Calculated properties

* Nb6MoCr [I4/mmm, no. 139], Mn(Cr), 1 in every 4 substituted: HSE density of states within about 0.4 eV of the Fermi energy 0.847 states/eV per atom
* Zn2TeSe [Pmc21, no. 26]: r²SCAN volume 26 Å³ per atom
* hexagonal PdTe: optB88-vdW density of states within about 0.4 eV of the Fermi energy 0.528 states/eV per atom
* Zr3IrGa5 [P31m], Sn substituting for Ga (12-fold site), 1 in 15: GGA-PBEsol substitution energy E_sub 0.8 eV